First-principles data

[PBEsol on r2SCAN+rVV10 geometries] TiN/o-Hf0.5Zr0.5O2/TiN stack in short circuit ((001)-oriented Pca2_1 film, Ti-terminated (111) electrodes), 8 cation planes thick, ordered alloy, rock-salt TiN strained to fit the film, abrupt single-domain model, polarization counted from cubic fluorite, with La in place of all the outermost cations and 1/2 O removed for each outermost cation at its top interface, polarized away from the top interface (remark: not checked against measurements; the film became distorted at an interface; the reference film became distorted at an interface): shift in the top-electrode electron injection barrier, referenced to the stoichiometric interface = 0.82 eV
[RPBE on r2SCAN+rVV10 geometries] zero-bias MIM junction of FE Hf0.5Zr0.5O2(111) (Pca2_1) with Ru(0001) on both sides, 6 cation planes thick, ordered alloy, hcp Ru strained to fit the film, abrupt single-domain model, polarization counted from cubic fluorite, with Zn in place of all the outermost cations and 1 O removed for each outermost cation at its top interface, polarized toward the top interface (remark: not checked against measurements): shift in the top-electrode electron injection barrier, referenced to the stoichiometric interface = 0.57 eV